Calculations on gaseous PtMe3(NH2)⁻ (doublet, anion of: amidotrimethylplatinum) with ωB97X-D3(BJ) yield a minimum center–ligand bond length r(Pt–C) of 2.061 angstrom, a longest center-to-ligand Pt–C distance of 2.122 angstrom, a Pt–N distance of 1.959 angstrom, a narrowest C–Pt–C angle of 89 degrees, a max. bond angle C-Pt-C of 179 degrees and a minimum bond angle θ(C–Pt–N) of 91 degrees.